IrHgAg₂F₈ (P2/m) by r2SCAN -> electron effective mass me* along the b direction 27 mₑ, conduction-band effective mass along the [101] axis 29 mₑ